r²SCAN predicts that HgGeBi2 (I-42d, No. 122) (+0.8% uniaxial strain parallel to [110]) has a cell volume per atom of 35 Å3/atom.
r²SCAN gives LaPdZn2Si (Imm2, No. 44) a cell volume per atom of 19 Å3/atom.
PBEsol predicts that GaB4As3PSb (P1, No. 1) ((100) biaxial strain, ε = +1%) has a cell volume per atom of 16 Å3/atom.
PET-OMat-S (machine-learned potential) predicts that Ti5Cu3Co2 (P3m1, No. 156) has a cell volume per atom of 14 Å3/atom.